PBEsol with a finer k-mesh on r2SCAN+rVV10 geometries predicts that (001)-oriented polar orthorhombic Hf₀.₅Zr₀.₅O₂ (space group Pca2_1) between short-circuited (110)-oriented tungsten electrodes (8 cation planes thick, ordered alloy, bcc W strained to fit the film, single domain, polarization counted from cubic fluorite, with Si in place of all the outermost cations at its top interface, polarized away from the top interface) (remark: the same calculation in HSE06 missed its lab check; an interface reacted) has an electron barrier (interface that the polarization points away from) of 1.47 eV, an electron barrier (interface that the polarization points toward) of 1.75 eV, a hole barrier (interface that the polarization points away from) of 2.64 eV and a hole barrier (interface that the polarization points toward) of 2.37 eV.

PBEsol with a finer k-mesh on r2SCAN+rVV10 geometries gives a shorted capacitor of polar (Pca21) Hf0.5Zr0.5O2 (111) between Mo(111) electrodes (6 cation planes thick, ordered alloy, bcc Mo strained to fit the film, abrupt single-domain model, polarization counted from cubic fluorite) (remark: the same calculation in HSE06 missed its lab check; the electrode is strained by up to 7.2%) an electron barrier (interface that the polarization points away from) of 0.74 eV, an electron barrier (interface that the polarization points toward) of 0.98 eV, a hole barrier (interface that the polarization points away from) of 3.30 eV and a hole barrier (interface that the polarization points toward) of 3.06 eV.